Calculated properties

CdHfSi2O7 (C2) by HSE06 hybrid DFT → theoretical lowest direct bandgap 5.690 eV, reciprocal of the direction-averaged inverse hole effective mass 1.907 m_0, median energy of optical excitations 12.78 eV
Cd₆SSeTe₄ (Cm) by Stillinger-Weber (force field) (remark: without LO-TO splitting) → highest-frequency Γ mode without LO–TO splitting 322 cm⁻¹